{"compound": "molybdenum cobalt germanide MoCoGe", "space_group": "F-43m, No. 216", "system": "elements: metals", "method": "r2SCAN", "minimum site-exchange energy of two unlike atoms [eV]": 0.17}